Simulation summary

At the PBE level, Li2In2TaNb3N8 (space group C222, No. 21) (remark: doubtful: it includes the strain energy of another functional's geometry) shows an enthalpy of mixing ΔH_mix from the I-4m2 end members LiInTa2N4 and LiInNb2N4 of -15.27 meV/atom.

According to PBE, a neutral scandium vacancy defect (Vac_{Sc}) (11-fold site) in Sc2In (space group P6_3/mmc, No. 194) (periodic cell with 36 atoms) has a DOS near EF (about ±0.4 eV) of 1.102 states/eV per atom.

According to r2SCAN, phosphorus at the selenium position (P_{Se}) in LuTlSe2 (space group R-3m, No. 166) (x_P = 25%) has a lattice parameter a of 4.061 angstrom, a c-axis lattice parameter of 22.35 angstrom, an average distance from the dopant site to its 3 nearest neighbors of 2.788 angstrom and an atomic volume change ΔΩ/Ω0 of -4.994 %.

At the PBEsol level, Bi substituting for Si in MnCoAlSi (space group F-43m) (1 in 8) (remark: doubtful) shows a DOS near EF (about ±0.4 eV) of 0.629 states/eV per atom.

At the r2SCAN level, In4P3Sb (space group P-43m, No. 215) shows a hole conductivity effective mass (directional harmonic mean) of 0.091 m_0, a GH of 30.47 GPa, a Young's modulus (Voigt–Reuss–Hill average) of 78.30 GPa, a c11 of 87.84 GPa, a c12 of 47.08 GPa and a c44 of 39.90 GPa.

Measurements on bulk GeO2 (rutile, P42/mnm) find a band gap of 4.6 eV. At the PBEsol level, the (101) surface of rutile GeO2 (space group P42/mnm) (4.8 Å film) shows a theoretical energy gap of 3.39 eV.

At the LDA level, Hf3CoRu2B3 (space group Amm2, No. 38) (remark: doubtful: the average over energy may be far from the value at the Fermi level itself, and can even change the other way) shows a DOS near EF (about ±0.4 eV) of 0.307 states/eV per atom.

According to LDA, a 2H-copper(I) gallium oxide(10-10) slab (7.6 Å thin film) has an EA of 4.50 eV.

Experimentally, TiO2 (anatase, I41/amd) has a mean surface energy of 0.74 J/m² (anhydrous surface). According to WC, an anatase titanium(IV) oxide(110) slab (6.7 Å thin film) (remark: doubtful: it includes the strain energy of another functional's geometry) has a surface energy per unit area of 1.34 J m-2.

At the PBE level, Na2Li2TaNb3O12 (space group R3) shows a me* of 1.29 m_0.

At the PBE+D3(BJ) level, a neutral cadmium vacancy defect (Vac_{Cd}) (site 3 of 5) in Cd5ZnSSe5 (space group P3m1, No. 156) (36-atom supercell, referenced to the pure elements) (remark: doubtful: it includes the strain energy of another functional's geometry) shows a formation energy of 3.42 eV.

According to PBE, a Fe4B3(001) slab (space group C2/c, No. 15) (11.2 Å thin film) has a DOS near EF (about ±0.2 eV) of 0.639 states/eV per atom, a spin polarisation of the electronic states near the Fermi level of -39.53 % and a largest local magnetic moment (spin contribution) of 2.295 Bohr magnetons.